compound & system & method & remark & height of the Fermi level above the valence band top [eV] & increase in the optical absorption threshold energy [eV] & m*$_{opt}$ (electrons) [mₑ] & unscreened free-carrier plasma energy [eV] \\
\hline
Te-substituted GaSb (F-43m, 3.12% Te occupancy on the Sb site, 5.5×10²⁰ cm⁻³) & periodically repeated neutral impurity, at the pure host's r2SCAN+rVV10 lattice constants, SOC not included & r2SCAN & the same calculation in HSE06 missed its lab check; the sampled k-points may miss some valleys & 1.036 & 0.579 & 0.175 & 2.08 \\
Pmc21 MgZnO$_{2}$ doped with 2.6×10^21 cm^-3 Ga on Zn sites (12.5% substitution) & periodically doped ordered alloy, neutral impurities, r2SCAN cell parameters from before doping, excluding SOC & TASK on r2SCAN geometries & the same calculation in HSE06 missed its lab check & 5.036 & 1.284 & 0.600 & 2.47 \\